DFT results

| Compound | Space group | Theory | Calculated band gap [eV] |
|---|---|---|---|
| tetragonal Bi$_2$YO$_4$Br | P4/mmm, tetragonal | HSE | 2.3 |
| monoclinic ScY$_2$O$_3$Br$_3$ | C2/m, monoclinic | DD-r2SCANH with spin-orbit coupling | 6.4 |
| Ir3Ga2Ge5 | I4/mmm | r²SCAN | 0.0 |
| orthorhombic BeCu$_2$SiS$_4$ | Pnma, orthorhombic | HSE | 2.7 |